Computed values

Calculations on Ca₄Li₅Al₃ (space group P2/m) with DFT (PBEsol) (remark: doubtful) yield an alloy formation enthalpy from the Fd3̄m parent compounds CaAl₂ and CaLi₂ of -7.308 meV/atom.